DFT results

With transition-state theory on RPBE with r²SCAN+rVV10's prefactor, we obtain for a single Cu adatom on a 3% biaxially compressed Cu(110) surface (remark: not checked against measurements; the prefactor is assumed, and may be tenfold off) a surface exchange rate per path for the adatom at 25 °C of 1.4e+09 s⁻¹, a surface exchange rate per path for the adatom at 100 °C of 6.9e+09 s⁻¹, a surface exchange rate per path for the adatom at 250 °C of 4.3e+10 s⁻¹ and a surface exchange rate per path for the adatom at 400 °C of 1.2e+11 s⁻¹.